{"compound": "RhO₂F₆", "space_group": "#2", "system": "at 2 GPa", "method": "r2SCAN+D3(BJ)", "frequency of the lowest Γ-point optical mode (negative values denote imaginary frequencies) [cm⁻¹]": 68.28}
{"compound": "Ti₃Co", "space_group": "#71", "system": "+4.5% shear strain between [100] and [001]", "method": "PBEsol", "frequency of the lowest Γ-point optical mode (negative values denote imaginary frequencies) [cm⁻¹]": 143.4}
{"compound": "dicobalt nitride", "space_group": "#58", "system": "+5.4% shear strain between [010] and [100]", "method": "HISS", "remark": "doubtful: it relaxed to a cell whose proportions differ from the given one's by over 8%", "frequency of the lowest Γ-point optical mode (negative values denote imaginary frequencies) [cm⁻¹]": -922.4}
{"compound": "CaRuCdH₆", "space_group": "#8", "method": "PBEsol", "frequency of the lowest Γ-point optical mode (negative values denote imaginary frequencies) [cm⁻¹]": 88.42, "ε∞ (isotropic average)": 6.120, "directionally averaged long-wavelength refractive index": 2.474}
{"compound": "NbNiCuAl", "space_group": "F-43m", "system": "on the lattice of ZrNiCuAl", "method": "MACE-MPA-0 (machine-learned potential)", "frequency of the lowest Γ-point optical mode (negative values denote imaginary frequencies) [cm⁻¹]": 103.6}
{"compound": "Ga₂AlB₂P₅", "space_group": "#160", "method": "PET-OMat-S (machine-learned potential)", "frequency of the lowest Γ-point optical mode (negative values denote imaginary frequencies) [cm⁻¹]": 63.38}
{"compound": "cubic STO", "system": "+1.12% shear strain between [110] and [001]", "method": "r2SCAN", "frequency of the lowest Γ-point optical mode (negative values denote imaginary frequencies) [cm⁻¹]": -94.62, "ε∞ (isotropic average)": 5.639, "directionally averaged long-wavelength refractive index": 2.375, "lab value": "unstrained SrTiO3 (Pm-3m): electronic permittivity 6.1 (refractive index squared); unstrained SrTiO3 (cubic, Pm-3m): refractive index 2.38 (at 656.3 nm)"}
{"compound": "InAlCl₆", "space_group": "#5", "system": "+1% biaxial strain in the (001) plane", "method": "PET-MAD-S 1.6+D3(BJ) (machine-learned potential)", "frequency of the lowest Γ-point optical mode (negative values denote imaginary frequencies) [cm⁻¹]": 83.05}
{"compound": "CoB", "space_group": "Pnma", "system": "+4.5% shear strain between [001] and [010]", "method": "r2SCAN", "frequency of the lowest Γ-point optical mode (negative values denote imaginary frequencies) [cm⁻¹]": 191.6}
{"compound": "Ti₂W₃C₂N₃", "space_group": "#187", "method": "PBEsol", "frequency of the lowest Γ-point optical mode (negative values denote imaginary frequencies) [cm⁻¹]": 75.85, "ab-plane electron-phonon resistivity at 300 K [μΩ·cm]": 46.44, "λe-ph": 0.494, "300 K electron mean free path [nm]": 3.254}
{"compound": "GaIn4As3P2", "space_group": "R3m", "system": "at 2 GPa", "method": "r2SCAN", "frequency of the lowest Γ-point optical mode (negative values denote imaginary frequencies) [cm⁻¹]": 33.85}
{"compound": "Ti₆BAs₂", "space_group": "#189", "method": "MACE-MPA-0 (machine-learned potential)", "frequency of the lowest Γ-point optical mode (negative values denote imaginary frequencies) [cm⁻¹]": 144.0}